First-principles data

formula & space group & system & functional & remark & isotropic ¹³⁷Ba hyperfine coupling a [MHz] & anisotropic ¹³⁷Ba hyperfine parameter b (A∥ = a + 2b) [MHz] \\
\hline
monoclinic HfO2 & P21/c & Ba on Hf's site next to S on O's site, charge +1, spin 1/2, on the O site with 3 Hf at a mean 2.08 Å, about C1 symmetry, nucleus: Ba with 7 O at 2.34 to 3.36 Å and 1 S at 2.84 Å, part of the defect, 2.84 Å from the atom with the most spin & HSE06 & this charge is never the stable one; the isotropic part lacks core polarization & 11.9 & 16.7 \\